According to r2SCAN+rVV10, the (110) surface of Rb2S3 (Cmc21) (ending in Rb over S and S, from the bulk band edges) has a CBM depth below vacuum of 2.2 eV.